Calculated properties

PET-OMat-S (machine-learned potential) predicts that ordered Cu<sub>3</sub>Sn<sub>0.5</sub>Ge<sub>0.5</sub> (P4/mmm, no. 123) (remark: without LO-TO splitting) has a top zone-centre optical mode of 200 cm^-1.

SevenNet-l3i5 (machine-learned potential) predicts that Cu6 Nb1 P1 S8 (P-4m2, no. 115) (remark: without LO-TO splitting) has a top zone-centre optical mode of 440 cm^-1.

MACE-MPA-0 (machine-learned potential) predicts that Ag2 Sr1 Te2 (C2/c, no. 15) (remark: without LO-TO splitting) has a top zone-centre optical mode of 166 cm^-1.

PET-MAD-S 1.6 (machine-learned potential) gives As5 B1 Ga3 In1 (R3m, no. 160) (remark: without LO-TO splitting) a top zone-centre optical mode of 622 cm^-1.

DFT (PBEsol) predicts that La2 Mo4 O15 (P2<sub>1</sub>/c, no. 14) (biaxially strained by +1% in the (001) plane) (remark: without LO-TO splitting) has a top zone-centre optical mode of 984 cm^-1.

MACE-MPA-0 (machine-learned potential) predicts that Mg2 Se4 Si1 (P-3m1, no. 164) (remark: without LO-TO splitting) has a top zone-centre optical mode of 426 cm^-1.

DFT (PBEsol) gives Cr1 Ir7 (Fm-3m, no. 225) (remark: without LO-TO splitting) a top zone-centre optical mode of 217 cm^-1.

PET-OMat-S (machine-learned potential) predicts that Ni1 Si2 Ti1 (Pmmm, no. 47) (constrained to the TiPtSi<sub>2</sub> lattice) (remark: doubtful: it relaxed to a cell whose proportions differ from the given one's by over 8%; without LO-TO splitting) has a top zone-centre optical mode of 341 cm^-1.

rVV10 gives C<sub>5</sub>H<sub>4</sub>N<sub>2</sub>O<sub>3</sub>Se<sub>2</sub> (P-1, no. 2) (remark: without LO-TO splitting) a top zone-centre optical mode of 3459 cm^-1.

HSE06+D3(BJ) gives C3H5I5NNb (Pna21) (remark: without LO-TO splitting) a top zone-centre optical mode of 3155 cm^-1.

SevenNet-0 (machine-learned potential) predicts that Hf1 O7 Sr3 Ti1 (I4mm, no. 107) (remark: without LO-TO splitting) has a top zone-centre optical mode of 695 cm^-1.

MACE-MPA-0 (machine-learned potential) gives Ni6 Pd1 (R-3m, no. 166) (remark: without LO-TO splitting) a top zone-centre optical mode of 273 cm^-1.

DFT (r2SCAN) gives Bi1 Sb1 Ti2 Zr2 (I4mm, no. 107) (remark: without LO-TO splitting) a top zone-centre optical mode of 289 cm^-1.

DFT (PBEsol) gives NaAlSiO4 (I-4) (remark: without LO-TO splitting) a top zone-centre optical mode of 962 cm^-1.

PET-OMat-S (machine-learned potential) gives Co1 Fe3 (P2/m, no. 10) (remark: without LO-TO splitting) a top zone-centre optical mode of 301 cm^-1.

DFT (PBEsol) predicts that Cs1 H3 Sr1 (Pm-3m, no. 221) (remark: without LO-TO splitting) has a top zone-centre optical mode of 1059 cm^-1.